(2×2)-O/Ru(0001) (0.25 ML, hcp hollow), C atom (bonded to 2 H and 2 C; one of 2 alike) of intact adsorbed BuPO3H2, adsorbate coverage of 0.57 per nm² | r2SCAN ΔSCF on r2SCAN+rVV10 geometries (remark: not checked against measurements) | core-level C 1s binding-energy shift (relative to C bonded to 2 H and 2 C in gaseous BuPO3H2, a mean over 2 such atoms, after adding the adsorbate-free surface's work function): -1.15 eV | initial-state part of the C 1s shift (relative to C bonded to 2 H and 2 C in gaseous BuPO3H2, a mean over 2 such atoms, after adding the adsorbate-free surface's work function): 0.40 eV | final-state (screening) part of the C 1s shift (relative to C bonded to 2 H and 2 C in gaseous BuPO3H2, a mean over 2 such atoms, after adding the adsorbate-free surface's work function): -1.55 eV